Computed values

1. BC adsorbed on Al-terminated Al3Ta(110): rev-vdW-DF2 d(B_ads–Al_surf), shortest 2.10 Å, d(B_ads–Ta_surf), shortest 2.39 Å, d(C_ads–Al_surf), shortest 1.96 Å, d(C_ads–Ta_surf), shortest 2.48 Å, intramolecular B–C bond length of the adsorbed species 1.46 Å